Simulation summary

| Compound | Case | Theory | Remark | Result |
|---|---|---|---|---|
| α-cristobalite SiO2(101) with a single-silanol density of 4.9 nm⁻² | band of the skeletal bend at N bonded to two C and Mo (mixed with the skeletal bend at Mo bonded to three N and O; torsion of CH3 bonded to N; one mode per cell) at the reacting site after the step O-H* + Mo(NMe2)4 → O-Mo(NMe2)3* + HNMe2, 1.6 nm² surface cell | DFT-PBEsol | not checked against measurements; the product may have lower forms; less sure, as it couples to atoms that were held; rough, from few k-points | integrated IR absorption intensity per cell, summed over both in-plane polarisations 20 km/mol |
| AlN(0001), with NH2 on three in four of the top Al atoms and NH3 on the rest | band of the wag of NH2 bonded to Al (mixed with the rock of NH2 bonded to Al; the 2nd highest in wavenumber of 4 such; 2 modes per cell), 1.0 nm² cell | rev-vdW-DF2 | not checked against measurements; the slab has an unscreened polarization field | out-of-plane IR intensity per cell 0.0 km/mol |
| bare (10-10) facet of GaN | band of the antisymmetric C-H stretch of CH3 bonded to N (the 2nd highest in wavenumber of 3 such; 12 modes per cell) at the reacting site after the step Hf(NMe2)4 → Hf(NMe2)3* + NMe2*, 1.0 nm² surface cell | rev-vdW-DF2 | not checked against measurements; the product may have lower forms | out-of-plane IR intensity per cell 75 km/mol |
| Si(110) covered with hydrogen except at the reacting site | band of the Ge-H stretch of GeH bonded to Ge and two Si (one mode per cell) at the reacting site before the step CH3* + H* → CH4(g) (at two bonded surface atoms (Ge-CH3 and Ge-H)), 1.3 nm² surface cell | DFT-PBEsol | not checked against measurements; rough, from few k-points | integrated IR absorption intensity per cell, summed over both in-plane polarisations 150 km/mol |